DFT results

We ran rVV10 on TaNb2WSe8 [Pmm2, No. 25] and found that its min. optical phonon freq. at Γ (imag. as negative) is 17.06 1/cm.